Computed values

LDA run on Sn3TeSe5 (R3) finished: enthalpy of formation = -0.3 eV per atom
PBEsol run on GePtRuSi (Pmc21) finished: enthalpy of formation = -0.6 eV per atom
optB88-vdW run on GeMoSi (P4/mmm) (remark: doubtful: it includes the strain energy of another functional's geometry) finished: enthalpy of formation = -0.1 eV per atom
r²SCAN+SOC run on As3SbY4 (Cmmm) finished: enthalpy of formation = -1.7 eV per atom
LAK run on CuIrMg4Sn2 (P-6m2) (remark: doubtful: it includes the strain energy of another functional's geometry) finished: enthalpy of formation = -0.2 eV per atom
PET-OMAD-S (machine-learned potential) run on AsNbZr (P4/nmm) finished: enthalpy of formation = -0.9 eV per atom
r2SCAN run on KNa5O2S (Cm) finished: enthalpy of formation = -1.2 eV per atom
SevenNet-l3i5 (machine-learned potential) run on Pb5SnS4Se2 (P-3m1) finished: enthalpy of formation = -0.5 eV per atom
PBEsol run on Be2Bi3SbSi2 (C2) finished: enthalpy of formation = 0.3 eV per atom
optB88-vdW run on GaPd6Y (P4/mmm) (remark: doubtful: it includes the strain energy of another functional's geometry) finished: enthalpy of formation = -0.6 eV per atom
PBEsol run on S3TeZn4 (Cm) finished: enthalpy of formation = -0.7 eV per atom
r2SCAN run on CaYCo2Ge2 (P-3m1) (remark: doubtful: it relaxed to a cell whose proportions differ from the given one's by over 8%) finished: enthalpy of formation = -0.4 eV per atom